MoCp(CO) adsorbed on Mo(321) / rev-vdW-DF2 / net Bader charge of the adsorbate -1.24 e / ΔΦ<sub>ads</sub> at an area of 1.11 nm² per adsorbate -0.35 eV / wavenumber of the stiffest harmonic adsorbate mode 3151 cm⁻¹
HCl on the Si(100)-(2×1):H surface, one H on every dimer atom, adsorbed without dissociation, 0.85/nm² / r²SCAN+rVV10 / net Bader charge of the adsorbate -0.03 e / ΔE<sub>vac</sub> on adsorption 0.13 eV
TiCl<sub>4</sub> on amorphous Al<sub>2</sub>O<sub>3</sub> bearing 7.2 nm⁻² F, adsorbed without dissociation, 0.90/nm² / r²SCAN+rVV10 (remark: partly dissociated, with a bond stretched by over 18%; one small patch, and a learned potential made the glass; the surface is metastable, as it has a lower form; a bond of the surface opens) / net Bader charge of the adsorbate -0.42 e / ΔE<sub>vac</sub> on adsorption 0.15 eV
Ru(PF<sub>3</sub>) adsorbed on P-precovered Ru(0001) with 5.9 P atoms per nm², lateral cell area: 1.02 nm² / rev-vdW-DF2 (remark: the surface itself rearranges) / net Bader charge of the adsorbate 0.11 e / adsorption-induced work function change -0.01 eV / wavenumber of the stiffest harmonic adsorbate mode 837 cm⁻¹
Cr(CO)<sub>6</sub> adsorbed on Ir(111)-(2×2)-O with 0.25 ML O in fcc hollows, adsorbed without dissociation, 0.98/nm² / r²SCAN+rVV10 (remark: at best metastable, as a reacted form is lower in r2SCAN+rVV10) / net Bader charge of the adsorbate -0.02 e / work function change upon adsorption -0.40 eV
CH3 adsorbed on Al/Sc-terminated Al3Sc(111) precovered with 16.4 Al per nm², 1.16 nm² cell / rev-vdW-DF2 (remark: the surface itself rearranges) / net Bader charge of the adsorbate -0.70 e / adsorption-induced work function change 0.05 eV / wavenumber of the stiffest harmonic adsorbate mode 3015 cm⁻¹
CHCHCHCHCO adsorbed on Rh(111) / rev-vdW-DF2 / net Bader charge of the adsorbate -0.59 e / ΔΦ<sub>ads</sub> at an area of 1.01 nm² per adsorbate -0.61 eV / wavenumber of the stiffest harmonic adsorbate mode 3063 cm⁻¹
adsorbed MoOCl<sub>4</sub> on clean TiN(100), adsorbed without dissociation, 0.86/nm² / r²SCAN+rVV10 (remark: partly dissociated, with a bond stretched by over 18%) / net Bader charge of the adsorbate -1.71 e / work function change upon adsorption 2.46 eV / absolute value of the Hirshfeld magnetic moment on the adsorbate 2.01 μ_B